Simulation summary

alpha-cristobalite SiO2 (101) surface carrying 4.9 × 10¹⁴ single silanols/cm², band of the O-H stretch of hydrogen-bonded OH bonded to Hf and Si (one mode per cell) at the reacting site before the step O-HfCl3* + glycol → O-HfCl2(OCH2CH2OH)* + HCl (earlier: HfCl4 binds at O-H and loses Cl as HCl), lateral cell size 1.6 nm² by PBEsol (remark: not checked against measurements) => infrared intensity per cell for polarization perpendicular to the surface 1.7 km/mol
amorphous gallium-zinc oxide (5:1 Ga:Zn), Zn atom (bonded to 5 O; 3.56 Å from the defect) at an O vacancy holding one H (charge +1; as H on metal; the missing O was bonded to 3 Ga; nearest metals Ga at 1.9 Å, Ga at 2.0 Å, Ga at 2.3 Å, Ga at 3.4 Å and Ga at 3.4 Å) by r²SCAN (remark: not checked against measurements; a learned potential made the glass; without the cell's charged background, about 0.2 eV higher per unit of positive charge; with the core hole its sign may differ) => ΔE_B(Zn 1s, initial state) with respect to the pristine-film Zn average -0.20 eV, initial-state ΔBE(Zn 1s) vs. the same atom without the defect 0.06 eV
In2S3 bilayer of the α-In2Se3 type, fourfold faces on the outside, going from AbBcA BaCcB to AbBcA CbAaC stacking by sliding, compressive normal stress of 1 GPa across the layers, letters run bottom to top, capital letters denote anions by optB86b-vdW (remark: not checked against measurements; a layer's own planes slip at some shifts, so it may keep its form only by symmetry) => a (fixed at the monolayer value) 3.882 angstrom, shift in the vacuum electrostatic potential step, Δ(V_above − V_below) -27.9 mV, magnitude of ΔP_2D/2 on switching (out-of-plane dipole per unit area) 0.123 pC/m
an Al vacancy near the interface of Si3N4 on the polar faces of Al0.25Ga0.75N, 3.9 Å into the Al0.25Ga0.75N from interface 2, the N face, (000-1), of Al0.25Ga0.75N against Si3N4, at a site bonded to 4 N by HSE06 (remark: one site in one model; the defect moves or rebonds away from this site) => total spin magnetization in charge state +2 1 Bohr magnetons, shortest distance between N atoms on opposite sides of the vacancy, charge state +2 1.42 angstrom, Hirshfeld spin population of the most spin-polarized atom, N, charge state +2 0.59 Bohr magnetons
TaN(100) (cubic, clean, distorted), Ta atom (bonded to 5 Cl, and to N and 2 Ta of the surface) of intact adsorbed TaCl5, surface concentration Γ = 0.65 nm⁻² by r²SCAN on r²SCAN+rVV10 geometries (remark: the thin slab distorts; the surface is metastable, as it has a lower form) => atoms-in-molecules (AIM) charge on Ta in the ground state 1.84 e, Q_Bader of Ta (final state, incl. core-hole charge) 1.36 e, ΔN_Bader of the adsorbate (core-hole state minus ground state, overestimates charge transfer) 1.28
bare hex-La2O3(0001), ordered monolayer of the thiol C6H6S (R-SH → RS* + H*, R = phenyl, H* on a surface anion) by optB88-vdW on rev-vdW-DF2 geometries (remark: this kind of calculation missed its lab check; at one density or more, includes a rearrangement of the surface) => coverage Γ of lowest E per molecule (tested at 2.99, 3.74 and 4.99) 3.74 molecules/nm²
gaseous Cu(OH)(iPr-amd)⁻, rearranged, anion of: (N,N'-diisopropylacetamidinato)(hydroxo)copper by ωB97M-V//ωB97X-D3(BJ) => spin degeneracy of the electronic ground state 1
a Ge dangling bond (backed by two Si and one Ge) near the interface of SiO2 on relaxed Si0.5Ge0.5(001), 1.4 Å into the Si0.5Ge0.5 from interface 1, total charge 0, reaction: Ge• + H2O → Ge-OH + H by r²SCAN+rVV10 (remark: one path at one site in one model; the released atom ends up bonded, not free; more than one step, with one saddle converged; not checked against measurements) => relative energy of the transition state (zero: separated neutral dangling bond and H2O gas molecule) 1.33 eV
surface step Al(acac)(CH3)* → Al(CH3)* + acac* on Ni2Al3(10-11), Al-terminated slab, acac: acetylacetonate by harmonic transition-state theory on rev-vdW-DF2 (remark: this method missed its lab check on barriers; the barrier may be too low, as DFT didn't follow the whole path; DFT didn't follow the whole path) => log10(k_f/s⁻¹) at 200 °C 3.1, log10(k_f/s⁻¹) at 300 °C 4.9, log10(k_f/s⁻¹) at 400 °C 6.3, base-10 logarithm of the per-site reverse rate constant in s⁻¹ at 300 °C and unit coverages 6.3
two adjacent substitutional Cl atoms on S sites within the same S layer of suspended single-layer 2H-MoS2 by r²SCAN+rVV10 (remark: not checked against measurements) => E_f (q = 0) relative to Cl2 gas and α-S 1.66 eV
polar orthorhombic (Pca21) HfO2 with Lu on 6.25% of the cation sites and compensating vacancies on 1.56% of the O sites, (001) film, ε_xx = ε_yy = -2%, single SQS cell (Hf30Lu2O63) by r²SCAN (remark: not checked against measurements) => a-axis length 5.149 angstrom, b-axis lattice parameter 4.940 angstrom, lattice parameter c 5.149 angstrom
Sc substituting for one Cu atom in the first layer of the Cu(110) surface by rev-vdW-DF2 (remark: this method missed its lab check on pure metals) => Sc_Cu defect formation energy with chemical potentials from solid Sc and solid Cu -0.74 eV, energy of segregation from the corresponding site 3.7 Å deep to this site (negative if favorable) -0.55 eV
Si0.5Ge0.5(100) surface with OH bound to the Si atom and H to the Ge atom of each dimer, on alternating sides of the row, C atom (in C2H4; bonded to 2 H and C, and to Ge of the surface) of reacted C2H4 (inserted into a surface Ge-Si bond), surface concentration Γ = 0.82 nm⁻² by HSE06 ΔSCF on r²SCAN+rVV10 geometries (remark: one random arrangement of the alloy; other products may be lower) => binding energy E_b of the carbon 1s level with respect to the vacuum level of the surface without adsorbates (calibrated to one measured line) 288.58 eV
vapor-phase ligand metathesis of WH2(O)F2 with AlH3 giving WH3(O)F and AlH2F by PBE0-D3(BJ)//ωB97X-D3(BJ) (remark: not checked against measurements) => Δ_rH(298 K) -95.1 kJ mol⁻¹
a shorted capacitor of polar (Pca21) Hf0.5Zr0.5O2 (001) between Ti-ended TiN(111) electrodes, 8 cation planes thick, ordered alloy, rock-salt TiN strained to fit the film, abrupt single-domain model, polarization counted from cubic fluorite, with Nb in place of all the outermost cations and 1/2 O added for each outermost cation at its top interface, polarized toward the top interface, at the interface that the polarization points toward by r²SCAN+rVV10 (remark: not checked against measurements; the film reconstructed here) => out-of-plane separation Δz between the film's outermost cations and the electrode's terminating plane 2.51 angstrom, buckling of the first electrode layer 0.34 angstrom, Bader charge summed over the near half of the electrode, per interface area 9.11 e/nm², ⟨q_Bader⟩ of the film's outermost O atoms -1.31 e, largest outward offset of the film's O from its terminal cation layer 1.35 angstrom
amorphous In-Ga-Zn oxide (In:Ga:Zn = 4:1:1), O atom (bonded to 2 In and 2 Zn; 3.53 Å from the defect) at interstitial H (charge +1; as a hydroxyl; nearest metals In at 2.5 Å, Zn at 2.5 Å, In at 2.6 Å, In at 2.8 Å and In at 3.0 Å) by HSE06 on r²SCAN geometries (remark: such values missed their lab check; a learned potential made the glass) => NQCC C_Q for ¹⁷O -2.17 MHz
thermal ALD of MoSi2 on Mo/Si-terminated tetragonal MoSi2(110) from MoCl5, then Si2Cl6, then H2, doses: 10 Pa for 2 s then 100 Pa for 10 s then 100 Pa for 10 s, with 5 s purges by a mean-field microkinetic model on r²SCAN+rVV10//rev-vdW-DF2 (worse than guessing on published processes) (remark: this model missed its lab check; some by-products' volatility is assumed; no growth of MoSi2; that may be false, as this functional puts deposition too far uphill; the amount may depend on the film's assumed reach) => net Mo atom uptake per ALD cycle at 100 °C 0.00 atoms/nm², net Si atom uptake per ALD cycle at 100 °C 0.00 atoms/nm², net Mo atom uptake per ALD cycle at 200 °C 0.00 atoms/nm², net Si atom uptake per ALD cycle at 200 °C 0.00 atoms/nm², net Mo atom uptake per ALD cycle at 300 °C 0.00 atoms/nm², net Si atom uptake per ALD cycle at 300 °C 0.00 atoms/nm²
single Zn adatom at a triangular-microfacet step edge (B step) on the (111) face of Au by transition-state theory on PBEsol with r²SCAN+rVV10's prefactor (remark: the same calculation in r2SCAN+rVV10 missed its lab check on barriers) => single-path rate of adatom descent at the step via the hopping mechanism at 25 °C 3.4e+09 s⁻¹, single-path rate of adatom descent at the step via the hopping mechanism at 100 °C 1.2e+10 s⁻¹, single-path rate of adatom descent at the step via the hopping mechanism at 250 °C 5.6e+10 s⁻¹
wurtzite ZnO, clean (10-10) surface, ordered monolayer of the phosphonic acid C12H24F3O3P (R-PO(OH)2 → RPO3H* + H*, R = 12,12,12-trifluorododecyl, H* on a surface anion), 2.39 molecules/nm², 2 per cell by BEEF-vdW on rev-vdW-DF2 geometries (remark: this kind of calculation missed its lab check; such changes were mostly too negative; protons moved, so the layer isn't quite the equation's product) => vacuum level shift ΔE_vac on coating, excluding band bending 1.01 eV
AlRu (space group #221), randomly distributed substitutional Ag on Ru sites, 6% of Ru sites, equivalent to 2.8 per 100 total lattice sites by PBEsol => typical spacing from one silver atom to the closest other silver atom 4.69 angstrom, typical shortest Ag–Ru distance for each Ag atom 2.91 angstrom, typical shortest Ag–Al distance for each Ag atom 2.65 angstrom, typical spacing from one ruthenium atom to the closest other ruthenium atom 2.96 angstrom, typical shortest Ru–Al distance for each Ru atom 2.55 angstrom, typical spacing from one aluminum atom to the closest other aluminum atom 2.91 angstrom
intermediate of the gas-phase reaction Ru(cyclo[CHCHCHCHN])(EtCp) + Si(NH2)4 → Ru(cyclo[CHCHCHCHN])(NH2) + Si(NH2)3(cyclo[C(CH2CH3)CHCHCHCH]), singlet, with both the old and the new bonds; second reactant: a molecular model of an amino group; surface modeled: silicon nitride by ωB97X-D3(BJ) => entropy relative to the separated reactants at 298 K and 1 bar -207.2 J/(mol K), d(Ru–N) of the additional bond between the reactants 2.10 angstrom, Ru-N MBO (additional reactant–reactant bond) 0.55, sum of Hirshfeld charges on the atoms of the first reactant 0.01 e
AlAs4In3 (space group #215), Sr at the In position, chemically ordered alloy by r²SCAN+rVV10 => strontium Bader net charge at a total defect charge of -1 1.41 e
bare (111)-oriented Rh, band of the umbrella of CH3 bonded to two Rh (one mode per cell) at the reacting site after the step OMe* → O* + CH3* (earlier: OMe is adsorbed alone), lateral cell size 1.0 nm² by r²SCAN+rVV10 (remark: not checked against measurements; the product may have lower forms) => infrared intensity per cell for polarization perpendicular to the surface 3.2 km/mol
bixbyite In2O3 (space group #206), defect pair of Zn at the In position and Mg at the In position, charge -1, spin 1/2, on the In site with 6 O at a mean 2.18 Å and the In site with 6 O at a mean 2.19 Å, about C1 symmetry, nucleus: In with 6 O at 2.14 to 2.26 Å, 2.26 Å from the atom with the most spin by DD-PBE0 on HSE06 geometries (remark: this charge is never the stable one; the isotropic part lacks core polarization) => isotropic part of the ¹¹⁵In hyperfine interaction -57.3 MHz, axial component of the ¹¹⁵In hyperfine tensor, (A∥ − a_iso)/2 -2.47 MHz
amorphous SiOₓ with x = 1.5 (modelled as Si44O66), one N2 molecule by r²SCAN+rVV10 (remark: not checked against measurements; the glass is a bond-switching model; in some cells the top is approximate, as no saddle converged, or a lower site may be missing) => overall diffusion barrier along the optimal minimum-energy path (MEP) through the glass, referenced to the lowest-energy site (5-cell median) 1.24 eV, ZPVE-corrected diffusion energy barrier (top of the easiest percolation path through the glass, lowest-energy site taken as zero, median over 5 cells) 1.27 eV
Si-F acid hydrolysis of Si(SiH3)3-F with H3O⁺ (halogen-etched Si cluster model, aqueous), with 4 extra explicit water molecules and 1 M etchant, via an associative route by ωB97M-V/C-PCM//B3LYP-D4 (remark: this method missed its lab check; probably too high, as the hydronium must stay beside the bond) => Gibbs energy change ΔG for forming the prereaction complex from the separated reactants at 25 °C 36.9 kJ mol⁻¹, ΔG(INT) vs. separated reactants (adduct, 25 °C) 79.9 kJ mol⁻¹, Gibbs free energy of the product complex relative to the separated reactants at 25 °C 57.9 kJ mol⁻¹
aqueous-phase hydrolysis of the Ge-O linkage by H3O⁺ in the Ge(OH)-OGeOH cluster representing GeO, with 3 extra explicit water molecules and 1 M etchant, via an associative route by r²SCAN-D4/SMD//B3LYP-D4 (remark: this method missed its lab check; in ωB97M-V/SMD it lies below a neighboring minimum, so is no barrier from that side) => ΔG(isolated reactants → TS3) at 25 °C with the Ge-O bond forming in TS3 18.2 kJ mol⁻¹, relative Gibbs energy of TS4 (Ge-O bond breaking, 25 °C, separated reactants set to zero) 11.6 kJ mol⁻¹
N3Ta4 (space group #139), Nb interstitial defect, vacancy-ordered rock-salt structure by optB86b-vdW on r²SCAN geometries (remark: not checked against measurements) => heat of solution of Nb from bulk niobium 8.57 eV
amorphous InGaZnO4 with 6.9 OH per nm², reaction O-H* + InMe2(dmp) → O-InMe(dmp)* + CH4 (first ligand exchange; dmp = 3-dimethylaminopropyl), 1.16 nm² cell by r²SCAN+rVV10 (remark: one patch of a glass that a learned potential made) => ε_HOMO of the starting slab relative to the vacuum level -5.87 eV, E_LUMO of the slab vs. vacuum (before the step) -4.00 eV, change in the supercell dipole moment along the outward surface normal from the pre-reaction surface to the TS 0.34 e Å
alpha-Al2O3, defect pair of La at the Al position and Ge at the Al position, charge 0, spin 1/2, about C1 symmetry, nucleus: O with 3 Al at 1.87 to 2.00 Å and 1 Ge at 2.15 Å, 2.15 Å from the atom with the most spin by r²SCAN on HSE06 geometries (remark: this charge is never the stable one; in a test radical the isotropic part was over 25% off the all-electron value) => a_iso(¹⁷O) -46.9 MHz, electron–nuclear dipolar coupling constant T for ¹⁷O (A∥ = A_iso + 2T) -8.92 MHz
amorphous indium-gallium oxide (3:1 In:Ga), O atom (bonded to 2 In and 1 Ga; 3.57 Å from the defect) at interstitial H (charge -1; as a hydroxyl; nearest metals In at 2.5 Å, In at 2.5 Å, In at 2.8 Å, In at 3.0 Å and In at 3.3 Å) by HSE06 on r²SCAN geometries (remark: such values missed their lab check; a learned potential made the glass; it may ionize in a larger cell; metals trap two of the electrons, and in HSE06 such forms are almost never as stable as charge +1; includes a lasting rearrangement of the glass) => NQCC C_Q for ¹⁷O 5.73 MHz
single P adatom on monolayer MoSe2 by PBEsol (remark: the same calculation in r2SCAN+rVV10 missed its lab check on barriers) => hopping barrier along the easiest diffusion direction 0.233 eV